First-principles data

With DFT (LDA), we obtain for a neutral N interstitial in Ga6AlN7 (space group Cm) (28-atom cell) a net spin moment of the cell of 1 μB and a largest spin moment on one atom of 0.658 μB.
Calculations on Vac_O^0 (5-fold site) in Ac2CoSnO6 (space group C2/m) (periodic cell with 30 atoms) with r2SCAN+rVV10 (remark: not the ground state) yield a net spin moment of the cell of 9 μB and a largest spin moment on one atom of 2.598 μB.
Calculations on Vac_Se^0 (next to 3 K, 1 Sn and 2 Zr) in K2SnZrSe4 (space group P2/m) (periodic cell with 32 atoms) with vdW-DF2 (remark: doubtful: the moment doesn't fit the electron count, so bands are partly filled on this k-mesh) yield a net spin moment of the cell of 0.930 μB and a largest spin moment on one atom of 0.125 μB.
With hybrid DFT (HSE06), we obtain for In substituting for Al (site 2 of 4) in NiCu5Al4 (space group P3m1) (25% In) (remark: doubtful) a net spin moment of the cell of 1.196 μB and a largest spin moment on one atom of 1.246 μB.
Calculations on Re_In in 3R-AgInO2 (1 in every 7 substituted) with DFT (r2SCAN) (remark: doubtful: the moment doesn't fit the electron count, so bands are partly filled on this k-mesh) yield a net spin moment of the cell of 3.056 μB and a largest spin moment on one atom of 1.752 μB.
Calculations on Cl_O (site 1 of 9) in La4LuScO9 (space group Cm) (1 in every 18 substituted) with DFT-PBEsol yield a net spin moment of the cell of 1 μB.
Calculations on Si_O in delafossite YCuO2 (space group R-3m) (1 in every 14 substituted) with DFT (r2SCAN) yield a net spin moment of the cell of 2 μB and a largest spin moment on one atom of 0.364 μB.
Calculations on Ni substituting for Pt (next to 2 Ga and 10 Pt) in Pt8Ga (space group I4/mmm) (1 in 24) with DFT-PBEsol (remark: doubtful) yield a net spin moment of the cell of 1.368 μB.
With DFT (r2SCAN), we obtain for P_i^0 in ordered AlP0.8Sb0.2 (space group I-4) (periodic cell with 40 atoms) a net spin moment of the cell of 1 μB and a largest spin moment on one atom of 0.289 μB.
With hybrid DFT (HSE06), we obtain for Vac_Al^0 in MnFeAl2 (space group Fm-3m) (periodic cell with 32 atoms) (remark: doubtful) a net spin moment of the cell of 45.88 μB.
With DFT-PBEsol, we obtain for N_i^0 in Sr5Cu2O8 (space group I4/mmm) (periodic cell with 45 atoms) (remark: doubtful: the moment doesn't fit the electron count, so bands are partly filled on this k-mesh) a net spin moment of the cell of 0.747 μB and a largest spin moment on one atom of 0.270 μB.
With DFT-PBEsol, we obtain for N_S in KGdS2 (space group R-3m) (dopant: N, 7.14%) a net spin moment of the cell of 48 μB and a largest spin moment on one atom of 6.920 μB.
Calculations on Vac_Zn^0 (site 1 of 2) in ordered Mg0.25Cd0.25Zn0.5O (space group I-4) (periodic cell with 32 atoms) with DFT (r2SCAN) yield a net spin moment of the cell of 2 μB and a largest spin moment on one atom of 0.428 μB.
With PBEsol+SOC, we obtain for Au_Mg in MgBeZn2O4 (space group I-42m) (1 in every 4 substituted) (remark: doubtful) a net spin moment of the cell of 0.102 μB and a largest spin moment on one atom of 0.038 μB.
Calculations on Sn_Sb (site 3 of 5) in Ga4Al2AsSb5 (space group P3m1) (1 in every 20 substituted) with DFT (LDA) (remark: doubtful: the moment doesn't fit the electron count, so bands are partly filled on this k-mesh) yield a net spin moment of the cell of 0.545 μB and a largest spin moment on one atom of 0.137 μB.
Calculations on Vac_O^0 (2-fold site) in BiCoO3 (space group Pnma) (periodic cell with 40 atoms) with DFT-PBEsol (remark: doubtful) yield a net spin moment of the cell of 5.543 μB.